With BEEF-vdW, we obtain for PdFe₂Cu₂Ni₂ [P1̄, no. 2] a density of states within about 0.4 eV of the Fermi energy of 0.780 states/eV per atom, a spin polarisation near the Fermi level of -59.56 % and a maximum spin magnetic moment on a single atom of 2.802 μB.

Calculations on a neutral H interstitial defect in CuSbSnS₄ [Imma, no. 74] (simulation box of 28 atoms) with rev-vdW-DF2 yield a density of states within about 0.4 eV of the Fermi energy of 0.220 states/eV per atom.